Ag2HgSiSe2S2 in Pmn2_1, (110) surface plane
functional: r²SCAN
ionization potential: 5.53 eV

potassium tin oxide (KSnO2) in P2_1/c, (001) surface plane
functional: r2SCAN+rVV10
ionization potential: 3.37 eV

strontium thiogallate in Fddd, (112) surface plane
functional: r²SCAN
ionization potential: 5.64 eV

Ag3Zn2SbO6 in R-3c, (11-20) surface plane
functional: r²SCAN
ionization potential: 5.72 eV

silver cadmium chloride (AgCd3Cl8) in C2/m, (20-1) surface plane
functional: r2SCAN+rVV10
ionization potential: 7.52 eV

Zn2GeSiN4 in P2_1, (101) surface plane
functional: r²SCAN
ionization potential: 5.10 eV

scandium hydroxide in R-3, (02-21) surface plane
functional: r²SCAN
ionization potential: 6.54 eV

strontium bismuth oxide (SrBi2O6) in P-31m, (0001) surface plane
functional: r²SCAN
ionization potential: 5.60 eV